When the reaction Al(CH3)3* → Al(CH3)2* + CH3* on Al-terminated RuAl(100) precovered with 1.9 dmbd per nm² (1.61 nm² cell, dmbd: 2,3-dimethylbutadiene) is calculated with optB88-vdW//rev-vdW-DF2 (remark: the same calculation in rev-vdW-DF2 missed its lab check on clean surfaces' barriers; the clean surface's cell may differ in width), the energy of the transition state less that on the clean surface, both relative to the gas is 0.49 eV.
We ran RPBE//rev-vdW-DF2 on the reaction Rh(C2H4)2(Cp)* + O* → Rh(C2H4)2* + cyclo[CH(O)CHCHCHCH]* on Rh(111) precovered with 10.2 O per nm² (slab cell with a surface area of 1.57 nm²) (remark: only an estimate, as no saddle converged; it binds differently on the clean surface; the clean surface's cell may differ in width; the clean surface's value is doubtful) and found that its energy of the transition state less that on the clean surface, both relative to the gas is 1.36 eV.
We ran r²SCAN+rVV10//rev-vdW-DF2 on the reaction MoBr4* + H* → MoBr3* + HBr* on Si-terminated tetragonal MoSi2(112) precovered with 7.3 H per nm² (1.24 nm² cell) (remark: the same calculation in rev-vdW-DF2 missed its lab check on clean surfaces' barriers; the layer rearranges into a higher form than its reference, and a lower one may exist; only an estimate, as no saddle converged; the clean surface's value is doubtful) and found that its energy of the transition state less that on the clean surface, both relative to the gas is 1.83 eV.
When the reaction H2O* → OH* + H* on Ru(0001) precovered with 1.3 COD per nm² (1.59 nm² cell, cod: 1,5-cyclooctadiene) is calculated with RPBE//rev-vdW-DF2 (remark: the clean surface's cell may differ in width), the energy of the transition state less that on the clean surface, both relative to the gas is -0.06 eV.
When the reaction MoOCl3* + B* → MoOCl2* + BCl* on Mo(110) precovered with 23.2 B per nm² (1.12 nm² cell) is calculated with rev-vdW-DF2 (remark: this method missed its lab check on clean surfaces' barriers; the clean surface's value is doubtful), the energy of the transition state less that on the clean surface, both relative to the gas is 0.81 eV.
We ran r²SCAN+rVV10//rev-vdW-DF2 on the reaction Ir(C2H4)2(acac)* → Ir(C2H4)(acac)* + C2H4* on Ir(111) precovered with 7.4 O per nm² (1.61 nm² cell, acac: acetylacetonate) (remark: the same calculation in rev-vdW-DF2 missed its lab check on clean surfaces' barriers; the clean surface's value is doubtful; it binds differently on the clean surface) and found that its energy of the transition state less that on the clean surface, both relative to the gas is 1.57 eV.
When SiH2I2* ⟶ SiH2I* + I* on a 5.9 nm⁻² I-precovered, Si-terminated Mo3Si(110) surface (slab cell with a surface area of 1.35 nm²) is calculated with optB88-vdW//rev-vdW-DF2 (remark: the same calculation in rev-vdW-DF2 missed its lab check on clean surfaces' barriers; only an estimate, as no saddle converged; it binds differently on the clean surface), the energy of the transition state less that on the clean surface, both relative to the gas is 2.84 eV.
We ran rev-vdW-DF2 on the step SiH2I2* → SiHI2* + H* on O-precovered CsCl-type RuSi(110) (Ru/Si termination, 12.3 O nm⁻²) (slab cell with a surface area of 0.97 nm²) (remark: this method missed its lab check on clean surfaces' barriers; the layer has a lower arrangement that the search missed; the surface itself rearranges; counts from the reactant's rearranged layer; the search may have missed a lower arrangement of the layer; may include a further rebuilding of the surface; it binds differently on the clean surface; the clean surface's value is doubtful) and found that its energy of the transition state less that on the clean surface, both relative to the gas is 1.98 eV.
When the reaction SiH3N(CH3)2* → SiH2N(CH3)2* + H* on Si-terminated IrSi(011) (axes b < a < c) precovered with 5.1 F per nm² (slab cell with a surface area of 1.57 nm²) is calculated with rev-vdW-DF2 (remark: this method missed its lab check on clean surfaces' barriers; only an estimate, as no saddle converged; the clean surface's value is doubtful), the energy of the transition state less that on the clean surface, both relative to the gas is 0.44 eV.
We ran r²SCAN+rVV10//rev-vdW-DF2 on Al(CH3)2Cl* → Al(CH3)2* + Cl* on NiAl(110) (Al/Ni-terminated) with 1.2 nm⁻² of preadsorbed N,N'-diisopropylacetamidinate (1.64 nm² cell, iPr-amd: N,N'-diisopropylacetamidinate) (remark: the same calculation in rev-vdW-DF2 missed its lab check on clean surfaces' barriers; the clean surface's cell may differ in width) and found that its energy of the transition state less that on the clean surface, both relative to the gas is 0.33 eV.
We ran rev-vdW-DF2 on the reaction C2* → 2 C* on Al/Co-terminated CoAl(110) precovered with 14.3 Al per nm² (0.91 nm² cell) (remark: this method missed its lab check on clean surfaces' barriers; the barrier may be too high, as the path starts above the reactants' lowest state; the surface itself rearranges) and found that its energy of the transition state less that on the clean surface, both relative to the gas is 0.17 eV.
We ran optB88-vdW//rev-vdW-DF2 on TaI5(ads) → TaI4(ads) + I(ads) on TaSi2(10-12) (Si termination, Cl precoverage 7.9 nm⁻²) (slab cell with a surface area of 1.53 nm²) (remark: the same calculation in rev-vdW-DF2 missed its lab check on clean surfaces' barriers; the surface itself rearranges; counts from the reactant's rearranged layer; the top may be too high, as its layer is in a higher form than the reactant's; may include a further rebuilding of the surface; the clean surface was searched harder than the layer; only an estimate, as no saddle converged; it binds differently on the clean surface; the clean surface's value is doubtful) and found that its energy of the transition state less that on the clean surface, both relative to the gas is 2.52 eV.
When the reaction RhCl(CO)2* → Rh(CO)2* + Cl* on Si-terminated MnP-type RhSi(011) (axes b < a < c) precovered with 7.6 Cl per nm² (1.58 nm² cell) is calculated with optB88-vdW//rev-vdW-DF2 (remark: the same calculation in rev-vdW-DF2 missed its lab check on clean surfaces' barriers; the layer rearranges into a higher form than its reference, and a lower one may exist), the energy of the transition state less that on the clean surface, both relative to the gas is 1.49 eV.
We ran RPBE//rev-vdW-DF2 on the elementary reaction SiH3Cl* → SiH2Cl* + H* on Si-terminated WSi2(112) (tetragonal phase) at a preadsorbed Si coverage of 9.6 nm⁻² (slab cell with a surface area of 1.24 nm²) (remark: the surface itself rearranges; the clean surface's value is doubtful) and found that its energy of the transition state less that on the clean surface, both relative to the gas is 0.16 eV.
When the reaction Ti(C6H6)2* → Ti(C6H6)* + C6H6* on Si-terminated C54-TiSi2(111) precovered with 8.8 Si per nm² (1.82 nm² cell) is calculated with rev-vdW-DF2 (remark: this method missed its lab check on clean surfaces' barriers; the search may have missed a lower arrangement of the layer; DFT didn't follow the whole path; the clean surface's value is doubtful), the energy of the transition state less that on the clean surface, both relative to the gas is -0.80 eV.
We ran optB88-vdW//rev-vdW-DF2 on the reaction Cu(hfac)(cod)* → Cu(hfac)* + cod* on Al-terminated θ-CuAl2(001) precovered with 1.6 hfac per nm² (1.83 nm² cell, cod: 1,5-cyclooctadiene, hfac: hexafluoroacetylacetonate) (remark: the same calculation in rev-vdW-DF2 missed its lab check on clean surfaces' barriers; the barrier may be far too high, as the path may not begin at the reactant's lowest pose; the surface itself rearranges; the layer rearranges into a higher form than its reference, and a lower one may exist; it binds differently on the clean surface; further bonds break past the saddle) and found that its energy of the transition state less that on the clean surface, both relative to the gas is 0.92 eV.
We ran optB88-vdW//rev-vdW-DF2 on the reaction HBr* → Br* + H* on Al-terminated Al3Ta(110) precovered with 7.2 Br per nm² (slab cell with a surface area of 1.4 nm²) (remark: the same calculation in rev-vdW-DF2 missed its lab check on clean surfaces' barriers; the layer has a lower arrangement that the search missed; the surface itself rearranges; may include a further rebuilding of the surface; the saddle is mainly another motion than the bond's breaking) and found that its energy of the transition state less that on the clean surface, both relative to the gas is 0.29 eV.
We ran rev-vdW-DF2 on the reaction H2* → 2 H* on Al-terminated γ-TiAl(110) precovered with 7.3 I per nm² (slab cell with a surface area of 1.37 nm²) (remark: this method missed its lab check on clean surfaces' barriers; the surface itself rearranges; counts from the reactant's rearranged layer; the search may have missed a lower arrangement of the layer; may include a further rebuilding of the surface; the saddle is mainly another motion than the bond's breaking; it binds differently on the clean surface) and found that its energy of the transition state less that on the clean surface, both relative to the gas is -0.08 eV.
We ran r²SCAN+rVV10//rev-vdW-DF2 on the reaction SiH3Cl* → SiH2Cl* + H* on Co/Si-terminated CoSi(100) precovered with 1.9 (EtCp) per nm² (1.56 nm² cell) (remark: the same calculation in rev-vdW-DF2 missed its lab check on clean surfaces' barriers; the slab's lower magnetic state isn't used; the clean surface's value is doubtful; the clean surface's cell may differ in width) and found that its energy of the transition state less that on the clean surface, both relative to the gas is 0.11 eV.
When H2* → 2 H* on the (110) facet of RhAl, Al/Rh-terminated and precovered with 13.8 H per nm² (slab cell with a surface area of 1.01 nm²) is calculated with rev-vdW-DF2 (remark: this method missed its lab check on clean surfaces' barriers; getting through the layer probably has a higher barrier; it binds differently on the clean surface), the energy of the transition state less that on the clean surface, both relative to the gas is 0.60 eV.
We ran optB88-vdW//rev-vdW-DF2 on SiH2Cl2(ads) → SiH2Cl(ads) + Cl(ads) on NiSi2(111) (Si termination, Ni precoverage 15.6 nm⁻²) (slab cell with a surface area of 1.15 nm²) (remark: the same calculation in rev-vdW-DF2 missed its lab check on clean surfaces' barriers; it binds differently on the clean surface) and found that its energy of the transition state less that on the clean surface, both relative to the gas is -1.50 eV.
We ran rev-vdW-DF2 on the reaction Ni(CH2CHCH)* → Ni* + CH2CHCH* on Ni-terminated δ-Ni2Si(100) (axes b < a < c) precovered with 8.6 SiCl per nm² (slab cell with a surface area of 1.05 nm²) (remark: this method missed its lab check on clean surfaces' barriers; the layer has a lower arrangement that the search missed; the barrier may be far too high, as the path may not begin at the reactant's lowest pose; the saddle has no imaginary mode on a rigid slab; the layer rearranges into a higher form than its reference, and a lower one may exist) and found that its energy of the transition state less that on the clean surface, both relative to the gas is 3.24 eV.
When the reaction Al(C2H5)3* → Al(C2H5)2* + C2H5* on Al/Sc-terminated Al3Sc(111) precovered with 6.9 Cl per nm² (1.16 nm² cell) is calculated with RPBE//rev-vdW-DF2 (remark: the layer rearranges into a higher form than its reference, and a lower one may exist; it binds differently on the clean surface), the energy of the transition state less that on the clean surface, both relative to the gas is 1.66 eV.